DFT results

Compound, System, Theory, Remark, Shortest distance from the molecule's F to the surface's Si [Å], Shortest distance from the molecule's F to the surface's Ni [Å], Elongation of the molecule's most stretched Mo-F bond on adsorption [%], Net Bader charge of the adsorbed molecule [e]
"clean NiSi(010) facet (space group No. 62 in the Pnma setting, shortest lattice vector b)", "MoF6 adsorbed, 1.13 nm² cell", r2SCAN+rVV10, "a lower, reacted state exists; the adsorbed molecule has a nearly broken bond; the slab has a lower form", 1.67, 2.12, 23, -1.78